Computed values

Sc₄Al₃N₇ in R3m by vdW-DF3-opt2 (remark: doubtful: it includes the strain energy of another functional's geometry) => formation energy -1.78 eV/atom
BaLa in Cmmm by r2SCAN+D3(BJ) => formation energy 0.22 eV/atom
KZnHgAlS4 in C2 by r2SCAN+D3(BJ)+SOC => formation energy -1.03 eV/atom
HfTaN₂ in P6₃/mmc by PET-MAD-S 1.6 (machine-learned potential) => formation energy -1.56 eV/atom
CdGa₄Sb₄Se in R3m by BEEF-vdW => formation energy -0.26 eV/atom
ordered Na₀.₅Li₀.₅CuS in Imm2 by r2SCAN+D3(BJ) => formation energy -0.83 eV/atom
ordered Mg₀.₅Zn₀.₅Se in Pmc2₁ by r2SCAN+D3(BJ)-ATM => formation energy -1.13 eV/atom
BaHSCl in P6₃mc by PET-OMAD-S (machine-learned potential) => formation energy -1.55 eV/atom
Ca₆HfSe₅S₃ in Fmm2 by DFT-r2SCAN => formation energy -2.23 eV/atom
ordered Zn₀.₂₅Cd₀.₅Hg₀.₂₅Se in Cm by DFT-HSE06 => formation energy -0.66 eV/atom
CsCO₃ in R-3c by LAK (remark: doubtful: it includes the strain energy of another functional's geometry) => formation energy -1.46 eV/atom
anatase-type SnO₂ by DFT (LDA) => formation energy -1.77 eV/atom [measured: SnO2 (rutile, P42/mnm): formation enthalpy = -138.8 kcal/mol]
CaLa in P-3m1 by r2SCAN+SOC => formation energy 0.03 eV/atom
ScPd4CuGa2 in P4/mmm by DFT-r2SCAN => formation energy -0.67 eV/atom
CoRu3Sn8 in P422 by MACE-MPA-0 (machine-learned potential) => formation energy -0.14 eV/atom
LiIBr₂ in P6₃/mmc by WC => formation energy -0.95 eV/atom
Pt₅Sn in P-62m by DFT (LDA) => formation energy -0.18 eV/atom
ordered Cd₀.₇₅Zn₀.₂₅S₀.₅Te₀.₅ in R3m by DFT-PBEsol => formation energy -0.49 eV/atom
KGeP in P3m1 by DFT-PBEsol => formation energy -0.30 eV/atom
Ni₂GaSi in P6₃/mmc by DFT (LDA) (remark: doubtful: it includes the strain energy of another functional's geometry) => formation energy -0.40 eV/atom
RuAl₃ in P4₂/mnm by PET-OMAD-S (machine-learned potential) => formation energy -0.45 eV/atom
ScSb₃Se₆ in R3m by r2SCAN+rVV10 (remark: doubtful: it includes the strain energy of another functional's geometry) => formation energy -0.68 eV/atom
In₃Ga₄SbAs₆ in Cm by DFT (LDA) (remark: doubtful: it includes the strain energy of another functional's geometry) => formation energy -0.21 eV/atom
Hg3Mg2Zn2Se7 in P1 by SOGGA (remark: doubtful: it includes the strain energy of another functional's geometry) => formation energy -0.56 eV/atom
SrScGa2 in Amm2 by DFT-PBEsol => formation energy -0.40 eV/atom
ordered SnSe₀.₂₅Te₀.₇₅ in P4/mmm by DFT-PBEsol => formation energy -0.31 eV/atom
IrPtSn₄ in P4/mmm by DFT-r2SCAN => formation energy -0.39 eV/atom
SnSi3Ge4 in P3m1 by DFT (LDA) => formation energy 0.07 eV/atom
In₄Al₂PSb₅ in P3m1 by DFT (LDA) => formation energy -0.10 eV/atom
In2SSe2 in C2/m by DFT (LDA) => formation energy -0.55 eV/atom
InAl3AsSb3 in R3m by DFT-r2SCAN => formation energy -0.31 eV/atom
CsNbO₃ in R3m by r2SCAN+D3(BJ) => formation energy -2.59 eV/atom